Crystal; Symmetry; System; Method; Average DOS within approximately ±0.4 eV of the Fermi level [states/eV per atom]
Ag3AsSe4; P-43m; -; optB86b-vdW; 0.433
molybdenum tungsten manganese silicide MoW2Mn6Si3; C2/m; -; DFT (LDA); 0.563
Hf2Ta2V3C7; R3m; N substituting for C (site 5 of 7), 4.76% N; r2SCAN-L; 0.358
D022 TaPd3; -; Rh_Ta, substituted fraction x = 1/9; DFT-r2SCAN; 0.449